* reaction MoH2Cp2* + O* → MoH2(cyclo[CCHCHCHCH])(Cp)* + OH* on Mo(111): optB88-vdW//rev-vdW-DF2 (remark: the same calculation in rev-vdW-DF2 missed its lab check) energy barrier measured from the isolated adsorbed reactants 0.80 eV